{"formula": "B6P", "sg": "No. 166", "xc": "optB88-vdW", "atomic volume [A^3/atom]": 9}
{"formula": "NaSbSe2", "sg": "C2/c", "xc": "PBEsol", "atomic volume [A^3/atom]": 26}
{"formula": "4H-S2Sn", "sg": "No. 186", "case": "+1% uniaxial strain along [11-20]", "xc": "MACE-MPA-0+D3(BJ) (machine-learned potential)", "atomic volume [A^3/atom]": 22}
{"formula": "cadmium tin oxide (CdSnO3)", "sg": "No. 167", "case": "-2% biaxial strain in the (0001) plane", "xc": "SevenNet-0+D3(BJ) (machine-learned potential)", "atomic volume [A^3/atom]": 12}